Simulation summary

crystal	symmetry	system	theory	remark	result	expt.
orthorhombic PbO2	No. 62	(100) slab, film 12.2 angstroms in thickness	DFT (r2SCAN)	doubtful: the gap is so narrow that the bands may be crossed or inverted	calculated band gap 0.08 eV	bulk PbO2 (β, P42/mnm): optical gap = 1.7 eV
tetragonal Sc4RuZn	No. 123	neutral Zn_Ru, 24-atom simulation cell, with respect to the elemental phases	MS1	doubtful: it includes the strain energy of another functional's geometry	E_f 0.70 eV	-
trigonal Zr5Sb3S	No. 162	-	vdW-DF-C09	-	electronic density of states near the Fermi level (within about 0.4 eV) 0.555 states/eV per atom	-
cubic SrPtIn	No. 198	(001) slab, film 3.5 angstroms in thickness	DFT-PBEsol	-	E_vac − EF 3.72 eV	-
BaPbTi2O6	Amm2	-	ωB97X	-	calculated largest energy gap near the Fermi level 7.856 eV; calculated energy separation between the highest filled and lowest empty states 7.856 eV	-
tetragonal La4PSeS2	No. 119	-	DFT (LDA)	doubtful: it includes the strain energy of another functional's geometry	mixing enthalpy with respect to I4/mmm La4PSe3 and I4/mmm La4PS3 8.040 meV per atom	-
ScPd5Te	P4/mmm	P substituting for Te, 1 in 4	hybrid DFT (HSE06)	-	substitutional energy -0.37 eV	-
trigonal Mg2VI6	No. 162	ultrathin sheet, 1L	PBEsol+SOC	-	magnetization M 0.33 μB per atom	-
tetragonal VWFe2	No. 123	-	PET-OMat-S (machine-learned potential)	-	shear modulus (VRH average) 107.3 GPa; Young's modulus E in the Hill approximation 281.0 GPa; C11 439.6 GPa; C12 116.8 GPa; C13 178.9 GPa; C33 383.1 GPa	-
Ca3FeN3	Cmcm	(001) surface, 5.0 Å film	PBEsol+DMFT	-	maximum long-time d-shell magnetic moment in the paramagnetic phase 2.753 μB; maximum instantaneous local moment of a d shell 3.028 μB	-
orthorhombic Hf5Co2Pt	No. 69	Au_Pt, 1 out of 4	DFT (r2SCAN)	-	cell parameter a 9.067 Å; lattice parameter b 9.756 Å; c-axis lattice parameter 13.06 Å; mean distance between the dopant and its 10 nearest neighbours 2.965 Å; relative change in mean atomic volume 0.471 %	-
orthorhombic PtPd8Sn2	No. 71	(001) slab, film 11.8 angstroms in thickness	MACE-MPA-0 (machine-learned potential)	-	surface energy γ 1.30 J/m²	-